Calculated properties

Calculations on one Si atom on free-standing graphene with a single C vacancy whose 3 rim atoms are replaced by N (translocation transition state) with r²SCAN+rVV10 yield a separation from the middle plane of the host sheet of 0.02 angstrom, an AIM atomic charge q(Si) of 2.96 e, a local moment of Si in the PAW sphere of 0.00 Bohr magnetons, a smallest separation between the guest silicon and any nitrogen atom of the host sheet of 1.59 angstrom, a largest sheet-atom displacement of 0.23 angstrom and a sheet distortion energy ΔE_dist of 1.99 eV.